Simulation summary

Formula, Method, Result
PF₃ on Si-terminated h-MoSi₂(101̄1), rev-vdW-DF2, nearest-neighbour P_ads–Mo_surf distance 2.37 Å; largest F-P bond length inside the adsorbate 1.60 Å
PH/Mo(110), rev-vdW-DF2, nearest-neighbour P_ads–Mo_surf distance 2.39 Å; P-H bond length of the adsorbed species 1.43 Å
"PF₃ adsorbate on Mo₃Si(110), Si-terminated", rev-vdW-DF2, nearest-neighbour P_ads–Mo_surf distance 2.37 Å; F-P bond length of the adsorbed species 1.58 Å
"PF₂ adsorbate on Mo₅Si₃(110), Si-terminated", rev-vdW-DF2, nearest-neighbour P_ads–Mo_surf distance 2.35 Å; F-P bond length of the adsorbed species 1.60 Å